Computed values

## YScB₂O₆ (#148)
DFT (r2SCAN) results
enthalpy of formation: -3.3 eV/atom

## Hf₂CP (#194)
DFT (r2SCAN) results
enthalpy of formation: -1.2 eV/atom

## zirconium cobalt phosphide Zr₂CoP (#11)
DFT (r2SCAN) results
enthalpy of formation: -1.0 eV/atom

## barium aluminum tantalate (#225)
DFT (r2SCAN) results
enthalpy of formation: -3.3 eV/atom

## Zr2InC MAX phase (P63/mmc)
DFT (r2SCAN) results
enthalpy of formation: -0.8 eV/atom

## barium calcium palladium oxide Ba₂CaPd₃O₆ (#69)
DFT (r2SCAN) results
enthalpy of formation: -1.9 eV/atom

## cesium lutetium tungsten oxide CsLuW₂O₈ (#13)
DFT (r2SCAN) results
enthalpy of formation: -2.7 eV/atom

## NbEuNaKO₅ (#129)
DFT (r2SCAN) results
enthalpy of formation: -2.8 eV/atom